Computed values

the reaction Ru(Me-amd)2(CO)2* → Ru(Me-amd)(CO)2* + Me-amd* on Al-terminated RuAl(100) precovered with 2.5 CH3 per nm², 1.61 nm² cell, Me-amd: N,N'-dimethylacetamidinate by optB88-vdW//rev-vdW-DF2 (remark: the same calculation in rev-vdW-DF2 missed its lab check on clean surfaces' barriers; the barrier may be far too high, as the path may not begin at the reactant's lowest pose; the clean surface was searched harder than the layer; DFT didn't follow the whole path; the clean surface's value is doubtful; it binds differently on the clean surface) -> transition-state destabilization relative to the clean surface, both energies referenced to the gas (positive = less stable) -0.75 eV
acac adlayer on the Al-terminated (100) surface of NiAl, 1.49 nm² cell, acac: acetylacetonate by r2SCAN+rVV10//rev-vdW-DF2 (remark: not checked against measurements; at best metastable in rev-vdW-DF2; a forced packing, past saturation) -> adsorbate formation energy, averaged over all adsorbates at 4.7/nm², with respect to CH4(g), H2O(g) and H2(g) 4.07 eV
amorphous gallium zinc oxide (5:1 Ga:Zn) with one O replaced by Cl by HSE06 (remark: a learned potential made the glass; not checked against measurements) -> standard deviation over sites of the Fermi level, counted upwards from the conduction band minimum, at which the ion takes two electrons and parts into a neutral O vacancy and a distant ion (charge +1) 0.34 eV
amorphous Ga-Zn oxide (Ga:Zn = 1:1), O atom (bonded to 2 Ga and 1 Zn; 2.93 Å from the defect) at an O vacancy holding one H (charge +1; as H on metal; the missing O was bonded to 1 Ga and 3 Zn; nearest metals Zn at 1.7 Å, Zn at 2.0 Å, Ga at 2.1 Å, Zn at 2.9 Å and Ga at 3.4 Å) by r2SCAN (remark: not checked against measurements; a learned potential made the glass; without the cell's charged background, about 0.2 eV higher per unit of positive charge; with the core hole its sign may differ) -> initial-state O 1s core-level binding energy shift relative to the O average in the defect-free film -0.19 eV, initial-state chemical shift of the O 1s XPS binding energy from the same atom's defect-free value -0.06 eV
reaction Ti(N(CH3)2)2Cl2* → Ti(CH3NCH2)(N(CH3)2)Cl2* + H* on Si-terminated C54-TiSi2(111) precovered with 17.6 Ti per nm², in-plane cell area 1.36 nm² by harmonic transition-state theory on RPBE//rev-vdW-DF2 (remark: may be too fast, as any rise to the separated fragments isn't counted) -> log10 of the reaction probability per incident gas molecule at 300 °C 0.0
InAlP2 (P-4m2), Ce-for-In substitution (Ce_{In}), under the most favourable growth conditions for the dopant, Δμ_Ce = -3.47 eV and Δμ_In = -0.66 eV relative to the elemental phases by r2SCAN with HSE06 band edges (remark: the defect may not keep this charge in a larger cell; not checked against measurements) -> E_form at the VBM (q = -1) 4.83 eV
AlN (10-10) surface, bare before adsorption, with 8.6 × 10¹⁴ Cl atoms/cm² adsorbed, surface area of 0.93 nm² per cell by r2SCAN+rVV10 (remark: a rebuilt layer, which a real surface needn't reach; from a provisional projection) -> mean ICOHP of the intact Al–N back bonds before modification, for surface Al bonded to 2 Cl of the added atoms -6.07 eV, final-state average ICOHP of the unbroken back bonds to N of surface Al atoms having 2 added Cl neighbors -5.01 eV
4H-SiC (P63mc), B on C's site next to S on C's site, 4H polytype, charge 0, spin 1/2, on the hexagonal site of C and the quasi-cubic site of C, about C1 symmetry, nucleus: Si with 4 C at 1.88 to 1.90 Å, 2.73 Å from the atom with the most spin by HSE06 (remark: probably depends on the cell's size) -> atomic spin population (Voronoi partitioning) 0.059 electrons, spin-up minus spin-down p occupation in the atom's PAW sphere 0.004 electrons, d-orbital spin population in the atom's PAW sphere 0.013 electrons
polar orthorhombic (Pca21) ZrO2 with Nd on 6.25% of the cation sites and compensating vacancies on 1.56% of the O sites, clamped to the polar phase's (111) plane at -2% biaxial strain, in its own lowest orientation, one quasi-random Zr30Nd2O63 cell by HSE06 on r2SCAN+rVV10 geometries (remark: not checked against measurements; 4f levels left out) -> computed band gap (counting any defect levels) 5.1 eV
Si2CN4 (Aea2), Na-for-Si substitution (Na_{Si}) by HSE06 (remark: the host's gap may be too narrow) -> (3+/0) defect level above the top of the valence band 1.17 eV, (3+/0) defect level below the bottom of the conduction band 4.61 eV, (0/-) defect level above the top of the valence band 1.68 eV, (0/-) defect level below the bottom of the conduction band 4.10 eV, (-/3-) defect level above the top of the valence band 2.58 eV, (-/3-) defect level below the bottom of the conduction band 3.20 eV
Ga-Zn-O in the amorphous phase (Ga:Zn at. ratio 1:2), Zn atom (bonded to 4 O; 3.24 Å from the defect) at an O vacancy (charge +2; the missing O was bonded to 1 Ga and 2 Zn; nearest metals Zn at 1.7 Å, Ga at 2.6 Å, Zn at 3.1 Å, Zn at 3.2 Å and Ga at 3.3 Å) by r2SCAN (remark: not checked against measurements; a learned potential made the glass; without the cell's charged background, about 0.2 eV higher per unit of positive charge; with the core hole its sign may differ) -> initial-state Zn 1s core-level binding energy shift relative to the Zn average in the defect-free film -0.64 eV, initial-state chemical shift of the Zn 1s XPS binding energy from the same atom's defect-free value -0.23 eV
amorphous SiO2 with 4.1 OH/nm², band of the rock of CH3 bonded to Si (the higher in wavenumber of 2 such; 2 modes per cell) at the reacting site after the step O-H* + SiMe3(OEt) → O-SiMe2(OEt)* + CH4, in-plane cell area of 1.5 nm² by PBEsol (remark: not checked against measurements; one small patch, and a learned potential made the glass; the product may have lower forms; rough, from few k-points) -> IR intensity per cell summed over both in-plane directions 190 km/mol
rearranged form of fluorinated α-Al2O3(1-102), with terminal F and bridging F, after replacing 4.9 O per nm² by 2 F each, reaction O(surface) + F2(g) → 2 F(surface) + 1/2 O2(g), 1.22 nm² cell by HSE06//r2SCAN+rVV10 (remark: not checked against measurements; a rebuilt layer, which a real surface needn't reach) -> mean energy of reaction for building up this coverage from zero -4.63 eV
In2O3 (amorphous), In atom (bonded to 6 O; 3.22 Å from the defect) at an O vacancy holding two H (charge 0; as two H on metals; the missing O was bonded to 3 In; nearest metals In at 2.2 Å, In at 2.3 Å, In at 2.4 Å, In at 3.2 Å and In at 3.2 Å) by r2SCAN (remark: not checked against measurements; a learned potential made the glass; with the core hole its sign may differ) -> initial-state In 1s core-level binding energy shift relative to the In average in the defect-free film -0.12 eV, initial-state chemical shift of the In 1s XPS binding energy from the same atom's defect-free value 0.05 eV
non-crystalline In–Ga–Zn oxide with [In]:[Ga]:[Zn] = 3:2:1, O atom (bonded to 2 In and 2 Ga; 2.76 Å from the defect) at an O vacancy holding one H (charge +1; as H on metal; the missing O was bonded to 2 In, 1 Ga and 1 Zn; nearest metals Ga at 1.9 Å, Zn at 2.1 Å, In at 2.3 Å, In at 2.7 Å and In at 3.2 Å) by LAK on r2SCAN geometries (remark: such values missed their lab check; a learned potential made the glass) -> ¹⁷O quadrupole coupling constant (C_Q) -2.19 MHz
the reaction N2H4* → 2 NH2* on Mo(321) precovered with 6.3 Br per nm², 1.11 nm² cell by r2SCAN+rVV10//rev-vdW-DF2 (remark: the same calculation in rev-vdW-DF2 missed its lab check on clean surfaces' barriers; any barrier to entering the layer is left out) -> transition-state energy referenced to the vapour-phase reactant -1.09 eV
wurtzite GaN with Be on 12.5% of the cation sites and Ge on 12.5% of the cation sites, stress-free, one quasi-random Ga36Be6Ge6N48 cell, single domain by PBEsol (remark: not checked against measurements) -> 33 component of the piezoelectric stress tensor e 0.62 C/m², 31 component of the piezoelectric stress tensor e -0.37 C/m², 15 component of the piezoelectric stress tensor e -0.25 C/m², effective piezoelectric stress coefficient e31,f of a clamped film -0.52 C/m²
Ta4N5 (I4/m), La-for-Ta substitution (La_{Ta}) by optB86b-vdW on r2SCAN geometries (remark: not checked against measurements) -> solution energy of La relative to bulk La and bulk Ta 2.52 eV
a Ga dangling bond (backed by three N) with added Cl near the interface of SiO2 on the polar faces of GaN, 0.6 Å into the GaN from interface 1, the Ga face, (0001), of GaN against SiO2 by HISS (remark: one site in one model; a lower structure may be missing; the passivant doesn't stay bonded at the defect; the defect moves or rebonds away from this site; the same calculation in HSE06 missed its lab check) -> trap energy ET − EV for the 0/-1 transition, with respect to the GaN valence band 4.05 eV
monoclinic HfO2 (P21/c), Nb on Hf's site next to Si on Hf's site, net spin 0 μB at charge +1 and 1 μB at charge 0 by DD-r2SCAN + one-dimensional multiphonon theory with HSE06 coupling (remark: from an extrapolated curve; other routes probably dominate; such values missed their lab check badly, and real capture can be far faster) -> direct multiphonon-emission cross section for conduction-band electron capture at 300 K, q = +1 4.8e-17 cm²
NbAl3 (I4/mmm), D0₂₂, ideal shear in the (001)[010] system, relaxed (other stresses zero) by PBEsol -> Cauchy shear stress at 1.4% shear strain 1.54 GPa, Cauchy shear stress at 3.5% shear strain 3.81 GPa, Cauchy shear stress at 7% shear strain 7.43 GPa, Cauchy shear stress at 10.5% shear strain 10.7 GPa, Cauchy shear stress at 14% shear strain 13.6 GPa, Cauchy shear stress at 17.5% shear strain 15.8 GPa
ZrHI3* → ZrI3* + H* step on Al-terminated D0₂₃-ZrAl3(110) by harmonic transition-state theory on optB88-vdW//rev-vdW-DF2 (remark: the same calculation in rev-vdW-DF2 missed its lab check on barriers) -> log10(kf/s⁻¹) at 200 °C 7.9, log10(kf/s⁻¹) at 300 °C 8.8, log10(kf/s⁻¹) at 400 °C 9.5, log10 of the reverse rate constant in s⁻¹ at 300 °C, per site at unit coverages 12.3
In-Zn-O in the amorphous phase (In:Zn at. ratio 1:2), Zn atom (bonded to 4 O at 1.94 to 2.00 Å), quenched structure 3, no defects by LAK on r2SCAN geometries (remark: such values missed their lab check; a learned potential made the glass) -> ⁶⁷Zn NQCC (C_Q) -6.2 MHz
dissociation of adsorbed N2H4 into NH2NH* and H* on Rh(211) bearing 1.7 hexafluoroacetylacetonate per nm², 1.78 nm² cell, hfac: hexafluoroacetylacetonate by RPBE//rev-vdW-DF2 (remark: not checked against measurements; the layer rearranges into a higher form than its reference, and a lower one may exist; the layer has a lower arrangement that the search missed; the search may have missed a lower arrangement of the layer) -> surface reaction energy ΔE, each adsorbate in its own cell 0.16 eV